DFT results

CuO (#131), under biaxial strain of +2.25% in the (110) plane; rSCAN; electronic DOS in a window of about ±0.2 eV centered on the Fermi energy 0.553 states/eV per atom; mean Fermi speed 3.002 10⁵ m/s
diamond cubic Sn; AM05; electronic DOS in a window of about ±0.2 eV centered on the Fermi energy 0.068 states/eV per atom
NiCo6Ge (P-6m2), -0.75% biaxial strain in the (0001) plane; r2SCAN meta-GGA; electronic DOS in a window of about ±0.2 eV centered on the Fermi energy 0.806 states/eV per atom; spin polarization around the Fermi energy -60.61 %; maximum local spin moment 1.816 Bohr magnetons; energy relative to the unstrained structure 1.809 meV per atom; direction-averaged in-plane stress σ<sub>ip</sub> (positive for tension) -3.347 GPa
Ru<sub>2</sub>La<sub>3</sub>Ge<sub>3</sub> (#12), under biaxial strain of +1% in the (010) plane; r2SCAN+D3(BJ); electronic DOS in a window of about ±0.2 eV centered on the Fermi energy 0.487 states/eV per atom; energy relative to the unstrained structure 2.018 meV per atom; direction-averaged in-plane stress σ<sub>ip</sub> (positive for tension) 1.350 GPa
Pt<sub>7</sub>Rh (#225), constrained to the RhLi<sub>7</sub> lattice; r2SCAN meta-GGA; electronic DOS in a window of about ±0.2 eV centered on the Fermi energy 1.999 states/eV per atom
Y2Sb2Te3 (R-3m); optB88-vdW; electronic DOS in a window of about ±0.2 eV centered on the Fermi energy 1.040 states/eV per atom
GaNiMo<sub>6</sub> (#200); DFT (PBEsol); electronic DOS in a window of about ±0.2 eV centered on the Fermi energy 0.714 states/eV per atom
Bi<sub>2</sub>Ag<sub>6</sub>Cu (#189); SG4 (remark: doubtful: the k-mesh, or the interpolation on it, may be too coarse); electronic DOS in a window of about ±0.2 eV centered on the Fermi energy 0.287 states/eV per atom
AuCu5 (P-62m); HISS; electronic DOS in a window of about ±0.2 eV centered on the Fermi energy 0.226 states/eV per atom
VRh8 (I4/mmm); r2SCAN+D3(BJ); electronic DOS in a window of about ±0.2 eV centered on the Fermi energy 0.998 states/eV per atom
In<sub>4</sub>Ti<sub>5</sub> (#139), [100], [001] shear strain component = +6.75%; r2SCAN meta-GGA; electronic DOS in a window of about ±0.2 eV centered on the Fermi energy 0.677 states/eV per atom; energy relative to the unstrained structure 20.36 meV per atom; shearing stress 4.954 GPa
Ti5Nb4Al (P4/mmm); r2SCAN meta-GGA; electronic DOS in a window of about ±0.2 eV centered on the Fermi energy 1.627 states/eV per atom
Cu<sub>3</sub>Ag<sub>4</sub>Co (#156), under biaxial strain of +1.5% in the (10-10) plane; r2SCAN meta-GGA; electronic DOS in a window of about ±0.2 eV centered on the Fermi energy 0.380 states/eV per atom; spin polarization around the Fermi energy -27.75 %; maximum local spin moment 2.072 Bohr magnetons; energy relative to the unstrained structure 2.527 meV per atom; direction-averaged in-plane stress σ<sub>ip</sub> (positive for tension) 2.253 GPa
IrHf<sub>2</sub>Si<sub>2</sub> (#12), at a pressure of 6 GPa; DFT-LDA; electronic DOS in a window of about ±0.2 eV centered on the Fermi energy 0.466 states/eV per atom
GaZnHf (#194), constrained to the TiZnGa lattice; r2SCAN+D3(BJ); electronic DOS in a window of about ±0.2 eV centered on the Fermi energy 0.257 states/eV per atom
Al<sub>4</sub>Nb<sub>2</sub>Gd (#139); PBEsol+SOC; electronic DOS in a window of about ±0.2 eV centered on the Fermi energy 0.670 states/eV per atom; maximum local spin moment 6.822 Bohr magnetons; largest single-atom μ<sub>orb</sub> (magnitude) 0.029 Bohr magnetons
NiIrSi (#129), at a pressure of 6 GPa; BLYP; electronic DOS in a window of about ±0.2 eV centered on the Fermi energy 0.737 states/eV per atom
WHfSe<sub>4</sub> (#10), under biaxial strain of +1.5% in the (001) plane; rVV10; electronic DOS in a window of about ±0.2 eV centered on the Fermi energy 0.606 states/eV per atom; energy relative to the unstrained structure 4.049 meV per atom; direction-averaged in-plane stress σ<sub>ip</sub> (positive for tension) 1.795 GPa
InVHf<sub>2</sub> (#123), under biaxial strain of +1% in the (001) plane; DFT-LDA; electronic DOS in a window of about ±0.2 eV centered on the Fermi energy 1.133 states/eV per atom; mean Fermi speed 2.653 10⁵ m/s
Ni<sub>4</sub>PtMn (#65); mBEEF; electronic DOS in a window of about ±0.2 eV centered on the Fermi energy 0.624 states/eV per atom; spin polarization around the Fermi energy -41.47 %; maximum local spin moment 3.810 Bohr magnetons
Au<sub>2</sub>Ni<sub>5</sub>FeN<sub>2</sub> (#139); r2SCAN meta-GGA; electronic DOS in a window of about ±0.2 eV centered on the Fermi energy 0.744 states/eV per atom; spin polarization around the Fermi energy -38.76 %; maximum local spin moment 3.067 Bohr magnetons
η-Sn<sub>4</sub>Au (#68), [010], [001] shear strain component = +4.5%; r2SCAN meta-GGA; electronic DOS in a window of about ±0.2 eV centered on the Fermi energy 0.415 states/eV per atom; shearing stress 0.398 GPa
Cu<sub>5</sub>AgRu<sub>2</sub> (#156), ε_[0001] = +3%, uniaxial; MS-B86bl; electronic DOS in a window of about ±0.2 eV centered on the Fermi energy 0.751 states/eV per atom; energy relative to the unstrained structure 6.251 meV per atom; uniaxial stress (+ tensile, − compressive) 6.574 GPa
Ni<sub>3</sub>Se<sub>4</sub> (#12), constrained to the Pd<sub>3</sub>Se<sub>4</sub> lattice; HSE06 hybrid DFT; electronic DOS in a window of about ±0.2 eV centered on the Fermi energy 0.435 states/eV per atom